Crystal	Symmetry	System	Method	Remark	Result
self-trapped-hole peroxide center with net charge +2 in amorphous In-Ga mixed oxide ([In]:[Ga] = 1:2)	-	on atoms within a few Å of an O site at the top of the valence band, originally bonded to In at 2.02 Å, In at 2.08 Å, In at 2.12 Å	HSE06 hybrid DFT	a learned potential made the glass; not checked against measurements, and a related check on crystals missed; one site in one model	(2+/0) level's depth below the conduction band minimum 1.91 eV; (2+/0) level relative to the valence band maximum 1.05 eV
acac* + N2H4* → Hacac* + NH2NH* on Mo(321)	-	Hacac: acetylacetone (enol), acac: acetylacetonate	harmonic transition-state theory on optB88-vdW//rev-vdW-DF2	the same calculation in rev-vdW-DF2 missed its lab check on barriers	log₁₀(k_1/s⁻¹), forward step, per site with θ = 1 for each adsorbed reactant, T = 200 °C 1.8; log₁₀(k_1/s⁻¹), forward step, per site with θ = 1 for each adsorbed reactant, T = 300 °C 3.7; log₁₀(k_1/s⁻¹), forward step, per site with θ = 1 for each adsorbed reactant, T = 400 °C 5.0; log10 of the reverse reaction rate per site in s⁻¹ at unit coverages and 300 °C 4.6
a-Si3N4 with 4.3 NH2/nm² and 4.3 NH/nm²	-	reaction C5HF6O2* + H2 → Hhfac + H* at a full inhibitor layer of hexafluoroacetylacetone (enol) (bound by Hhfac + NH2* → C5HO2F6* + NH3; 1.7 per nm²), 1.16 nm² cell, gas at 10 Pa	transition-state theory on r2SCAN+rVV10	this method missed its lab check on layers' densities and losses; its edge-sharing tetrahedra may be unusually reactive; one patch of a glass that a learned potential made; the slab has a lower form	log10 of the desorption rate constant of the gaseous product in s⁻¹ at 250 °C 11.9; log10 of the reactive uptake coefficient at 250 °C -22.5
gas-phase reaction TeMe(tBu) → TeMe + tBu	-	-	a collision-limit estimate on r2SCAN-D4//PBE0-D3(BJ)	not checked against measurements; spin-orbit coupling is treated only roughly	log10 of an upper bound on the high-pressure rate constant in s⁻¹ at 200 °C 0.5; log10 of an upper bound on the high-pressure rate constant in s⁻¹ at 300 °C 3.8; log10 of an upper bound on the high-pressure rate constant in s⁻¹ at 400 °C 6.1
gaseous TiMe	-	name: methyltitanium	ωB97X-D3(BJ)	-	distance between Ti and C 2.131 Å
gaseous Be(OMe)2	-	-	PBE0-D3(BJ)	-	r(Be-O) between the central atom and the ligand 1.405 Å; intrinsic atomic orbital charge on the central Be 1.67 e; QTAIM charge on the central Be 1.73 e
tetragonal P42/nmc HfO2 with Lu and Nb substituting 12.5% and 12.5% of the cations, respectively	-	stress-free, one quasi-random Hf24Lu4Nb4O64 cell	r2SCAN+rVV10	-	O effective coordination number 3.1; mean bond length around O 2.120 Å
ferroelectric LiTaO3	R3c	interstitial C	HSE06 hybrid DFT	a lower state may be missing; this method missed its lab check	highest stable defect charge state 4 e; minimum stable charge state -2 e